compound & symmetry & theory & result \\
\hline
cubic SnZnCo2 & Fm-3m, cubic & r²SCAN & energy of formation 0.09 eV per atom \\
monoclinic GaInTe3 & P21/c, monoclinic & r2SCAN+rVV10 shifted to the HSE06 gap & calculated onset above band gap 0.48 eV; onset of direct absorption at 10 per μm 1.98 eV; direct absorption at 589 nm 12 per μm; efficiency of an ideal solar cell 0.5 μm thick by direct absorption 21.7 % \\
NaAc(TeO3)2 & C2/c & r²SCAN & volume 17.7 Å³ per atom \\
CaCu7O12 & Im-3 & HSE & sizes of the largest moments within atomic spheres (Cu) 0.98 μB \\